Calculated properties

With HSE06 hybrid DFT, we obtain for Ag5CuV2O8 (P1) a theoretical direct band gap of 2.27 eV and a theoretical Eg^SOC of 1.88 eV.
Experiment gives ThGeO4 (I41/a) a density of 7.98 g/cm³ (scheelite (α), directly measured density). Calculations on ThGeO4 (thorium orthogermanate) (I41/a) with HSE06 hybrid DFT yield a theoretical direct band gap of 6.13 eV, a ρ_calc of 8.05 g/cm³ and a decomposition energy ΔEd (compound minus competing phases) of 18 meV per atom.